LC-ωPBE gives a Si dangling bond (backed by three Si, a centre of the Pb family) near the interface of Si4O5N2 on Si(001) (0.9 Å into the Si from interface 1, total charge 0, reaction: Si• + H2 → Si-H + H) (remark: one path at one site in one model; the same calculation in HSE06 missed its lab check) a ΔE(∞), reactants and products each at infinite separation of 1.23 eV.
HISS predicts that a Si dangling bond (backed by three Si, a centre of the Pb family) near the interface of SiO2 on Si0.75Ge0.25(110) strained to Si (0.9 Å into the Si0.75Ge0.25 from interface 1, total charge 0, reaction: Si• + HCl → Si-Cl + H) (remark: one path at one site in one model; not checked against measurements) has a ΔE(∞), reactants and products each at infinite separation of 0.71 eV.
HSE06 hybrid DFT gives an In dangling bond (backed by two As and one O) near the interface of Al2O3 on In-terminated InAs(001) (0.7 Å into the InAs from interface 2, the lower cation-terminated (001) face of InAs against Al2O3, total charge 0, reaction: In• + HF → In-F + H) (remark: one path at one site in one model; not checked against measurements) a ΔE(∞), reactants and products each at infinite separation of 1.17 eV.